Calculated properties

formula & system & functional & remark & result \\
\hline
two-step thermal ALD of TiSi$_{2}$ on Si/Ti-terminated C54-TiSi$_{2}$(131) (axes a < b < c) (Ti(N(CH$_{3}$)$_{2}$)4 pulse, then Si$_{3}$H$_{8}$ pulse) & doses: 10 Pa for 2 s then 100 Pa for 10 s, with 5 s purges & a mean-field microkinetic model on RPBE//rev-vdW-DF2 (worse than guessing on published processes) & this model missed its lab check; the model has no sink for the precursor's carbon, so any that stays limits growth; saturation is unsure, as dense layers rebuild the surface; no growth of TiSi2; that may be false, as this functional puts deposition too far uphill & net growth per cycle of silicon at a deposition temperature of 100 °C 0.00 atoms/nm²; net growth per cycle of titanium at a deposition temperature of 100 °C 0.00 atoms/nm²; net growth per cycle of silicon at a deposition temperature of 200 °C 0.00 atoms/nm²; net growth per cycle of titanium at a deposition temperature of 200 °C 0.00 atoms/nm²; net growth per cycle of silicon at a deposition temperature of 300 °C 0.00 atoms/nm²; net growth per cycle of titanium at a deposition temperature of 300 °C 0.00 atoms/nm² \\
thermal ALD of TiSi on Si-terminated TiSi(210) (axes b < c < a) from TiCpCl3, then Si3H8 & doses: 10 Pa for 2 s then 100 Pa for 10 s, with 5 s purges & a mean-field microkinetic model on rev-vdW-DF2 (worse than guessing on published processes) & this model missed its lab check; the model has no sink for the precursor's carbon, so any that stays limits growth; some by-products' volatility is assumed; no growth of TiSi, with solid C favoured; that may be false, as this functional puts deposition too far uphill & net growth per cycle of silicon at a deposition temperature of 300 °C 0.00 atoms/nm²; net growth per cycle of titanium at a deposition temperature of 300 °C 0.00 atoms/nm²; net growth per cycle of silicon at a deposition temperature of 400 °C 0.030 atoms/nm²; net growth per cycle of titanium at a deposition temperature of 400 °C 0.015 atoms/nm² \\